First-principles data

Q: What does DFT (PBEsol) give for a (100) film of Y3Sc7 (about 8 Å thick ({110} on the underlying cubic axes), with Zr for the outermost Sc)?
A: The work function is 3.2 eV.

Q: What does DFT (PBEsol) give for a (10-10) film of FeB2 (iron diboride) (approx. thickness 10 Å, Ru instead of the outermost Fe)?
A: The work function is 4.8 eV.

Q: What does DFT (r2SCAN) give for a neutral antimony vacancy (site 2 of 4) in a sheet of Sb4Se3Te3 (20 atoms/cell) (remark: doubtful)?
A: The work function is 4.6 eV.

Task: estimate the r²SCAN+SOC result for the (10-10) surface plane of Ca3IrIn3Ge2 (P-62m) (film 12.6 angstroms in thickness).
Answer: work function 3.2 eV

Task: estimate the optPBE-vdW result for a (001) film of Nb2W (~10 Å thick).
Answer: work function 4.0 eV

Task: estimate the r²SCAN+SOC result for the (010) surface plane of IrCuB (Fdd2) (film 9.9 angstroms in thickness).
Answer: work function 5.3 eV

Task: estimate the r²SCAN+SOC result for the (010) surface plane of V3Mo (Cmcm) (film 8.4 angstroms in thickness).
Answer: work function 4.7 eV

Task: estimate the DFT-LDA result for the (110) surface plane of NiCuAl (I4mm) (film 6.2 angstroms in thickness).
Answer: work function 4.9 eV

Q: What does hybrid DFT (HSE06) give for the (100) surface of Mn3B4 (Immm) (5.8 Å film) (remark: doubtful)?
A: The work function is 4.4 eV.

Q: What does DFT (PBEsol) give for the (101) surface plane of U2BiN2 (I4/mmm) (film 3.7 angstroms in thickness)?
A: The work function is 2.6 eV.

Q: What does hybrid DFT (HSE06) give for the (110) surface plane of Hf5Se4 (I4/m) (film 21.9 angstroms in thickness)?
A: The work function is 3.4 eV.

Task: estimate the DFT (PBEsol) result for the (100) surface plane of ZrMo4 (I4/m) (film 7.2 angstroms in thickness).
Answer: work function 4.4 eV

Task: estimate the DFT (PBEsol) result for the (001) surface of PdAu3Sn6 (P21/c) (19.2 Å film) (remark: doubtful: the cells may differ in a second way, such as a distortion that only some of them made, so their differences needn't come from the stated change).
Answer: work function 4.2 eV

Q: What does DFT (r2SCAN) give for a (110) film of Pd4AuCu (approx. thickness 12 Å, Ag instead of the outermost Au)?
A: The work function is 4.9 eV.

Q: What does DFT (PBEsol) give for the (001) surface of Po (Pm-3m) (9.9 Å film)?
A: The work function is 4.3 eV.

Q: What does hybrid DFT (HSE06) give for the (110) surface plane of Ta8Cr (I4/mmm) (film 13.8 angstroms in thickness)?
A: The work function is 5.0 eV.

Q: What does hybrid DFT (HSE06) give for a (001) film of TaSn (approx. thickness 11 Å, Ge instead of the outermost Sn)?
A: The work function is 4.0 eV.

Task: estimate the DFT (PBEsol) result for the (110) surface plane of Pd7SnP2 (Fmmm) (film 4.0 angstroms in thickness).
Answer: work function 4.8 eV

Q: What does DFT (r2SCAN) give for the (110) surface of Co2Ni3 (I4/mmm) (3.4 Å film)?
A: The work function is 4.8 eV.

Task: estimate the DFT (PBEsol) result for the (10-10) surface plane of Au3Bi5Sb (P31m) (film 5.9 angstroms in thickness).
Answer: work function 4.1 eV

Task: estimate the DFT (PBEsol) result for the (110) surface plane of Cr3GaC (Cmcm) (film 5.4 angstroms in thickness) (remark: doubtful).
Answer: work function 4.1 eV

Q: What does DFT (PBEsol) give for a (110) film of HfPt2Au (approx. thickness 12 Å, Cu instead of the outermost Au)?
A: The work function is 4.6 eV.

Task: estimate the DFT (PBEsol) result for the (0001) surface of CoNi2 (P-3m1) (6.0 Å film).
Answer: work function 5.0 eV

Q: What does r²SCAN+SOC give for a sheet of Nb4GeSe8 (C2/m) (2 monolayers)?
A: The work function is 5.6 eV.